Within learned potential, on a structure that it relaxed and DFT didn't, the (101) surface of NiFeSi (Pnma) (slab: large) is found to have a Cl adsorption energy from a machine-learned potential (geometry optimized with that potential, not DFT) of -1.67 eV, a ML-potential ΔE_ads(OH) on the ML-relaxed, not DFT-relaxed, structure of -0.87 eV and a MLIP adsorption energy of Cl relative to that of OH (MLIP-relaxed structure, no DFT relaxation) of -0.798 eV.
The (114) surface of Ga3Au2Mg3 (Cmcm) (slab: large) was studied in learned potential, on a structure that it relaxed and DFT didn't, where its Cl adsorption energy from a machine-learned potential (geometry optimized with that potential, not DFT) equals -1.87 eV, its ML-potential ΔE_ads(OH) on the ML-relaxed, not DFT-relaxed, structure equals -1.50 eV and its MLIP adsorption energy of Cl relative to that of OH (MLIP-relaxed structure, no DFT relaxation) equals -0.376 eV.